Calculated properties

* VIr2Al8 (Immm), (123) surface plane: RPBE adsorption energy of atomic carbon at the GGA-RPBE level 1.833 eV, CH3 adsorption energy using the revised PBE functional of Hammer, Hansen and Nørskov 0.51 eV, C adsorption energy minus CH3 adsorption energy (RPBE) 1.32 eV
* Zr5Al3C (P63/mcm): r2SCAN ΔE for the lowest-energy site swap of two unlike atoms 1.53 eV
* C2N2S (Cmce), (010) surface plane: r2SCAN+rVV10 surface energy per unit area 0.11 J/m2
* TiFe7 (Im-3m): r2SCAN largest local moment 2.71 μ_B, magnetisation μ0M 1.87 T, magnitude of the spin polarization at the Fermi level 58 %
* SmCoB (P4/nmm): r2SCAN formation energy per atom -0.42 eV atom⁻¹
* TlGeF5 (C2/c): r2SCAN density 5.64 g/cm^3, formation energy with respect to competing phases -21 meV per atom, cohesion energy 3.99 eV atom⁻¹
* Pr3HoO6 (Ia-3): r2SCAN (remark: 4f moments left out) magnetization M 0.00 μ_B/atom
* TlSc4Se3 (Cmmm), (201) surface: r2SCAN surface energy per unit area 0.58 J/m2
* CuAlSeS (I212121): DD-r2SCANH with spin-orbit coupling computed bandgap 2.93 eV
* spinel ZnSc2O4: r2SCAN+rVV10 magnetization M 0.00 μ_B/atom
* Sn3Se4 (R-3m): r2SCAN formation energy per atom -0.40 eV atom⁻¹
* NaAlSe2 (I4/mcm), (100) surface plane: r2SCAN (remark: on (100), next to Al and Se) final-state energy for H2 dissociation onto adjacent sites (r2SCAN) 1.10 eV
* CsBiF6 (R-3): r2SCAN density 5.04 g/cm^3, formation energy with respect to competing phases -128 meV per atom, cohesion energy 3.44 eV atom⁻¹
* B1 YBi: r2SCAN shear elastic modulus 36 GPa, Young's modulus (Y) 90 GPa
* Sc3MoO6 (R-3): r2SCAN shear elastic modulus 71 GPa, Young's modulus (Y) 190 GPa
* CsCd4As3 (P4/mmm): an optimally tuned hybrid with spin-orbit coupling computed bandgap 0.76 eV